{"formula": "monoclinic Ge2MoSi6W3", "sg": "C2/m", "case": "neutral point defect W_Ge, 36-atom cell", "xc": "HSE", "density of states within about 0.4 eV of the Fermi energy [states/eV per atom]": 0.198}
{"formula": "hexagonal InNi3", "case": "point defect Ta_In, 1 in 6", "xc": "GGA-PBEsol", "density of states within about 0.4 eV of the Fermi energy [states/eV per atom]": 1.137, "maximum site-projected spin moment [μB]": 0.000}
{"formula": "TiHf5NbC7", "sg": "Cm", "xc": "DFT-LDA", "density of states within about 0.4 eV of the Fermi energy [states/eV per atom]": 0.206}
{"formula": "rhombohedral S8Zr5", "sg": "R-3m", "case": "point defect Te_S (4-fold site), 1 in 32", "xc": "HISS", "remark": "doubtful: the cell isn't fully relaxed", "density of states within about 0.4 eV of the Fermi energy [states/eV per atom]": 0.202}